crystal & space group & system & method & calculated energy gap [eV] \\
\hline
hafnium zirconium tantalum selenide HfZr2TaSe8 & C2/m, monoclinic & +2.4% [001]/[010] shear strain & GGA-PBEsol & 0.0 \\